First-principles data

formula	symmetry	method	colour CIELAB (L*)	colour CIELAB (a*)	colour CIELAB (b*)	colour CIELAB (C*)
Mg$_{3}$Ba	#63	r2SCAN meta-GGA	88	-1	-2	2
BaSrGa2Al2	P4mm	r2SCAN meta-GGA	81	-3	4	5